Simulation summary

crystal; space group; case; method; remark; quadrupole interaction constant eQV_zz/h for zirconium-91 [MHz]; asymmetry parameter η
monoclinic ZrO2; P21/c; vacancy of O next to a vacancy of O, charge +1, spin 1/2, on the O site with 4 Zr at a mean 2.21 Å and the O site with 3 Zr at a mean 2.09 Å, about C1 symmetry, nucleus: Zr with 5 O at 2.03 to 2.23 Å, 3.47 Å from the atom with the most spin; HSE06; not checked against measurements; -47.7; 0.78